AuNi7 (Fm-3m) by SCAN -> magnetic moment 0.70 μB/atom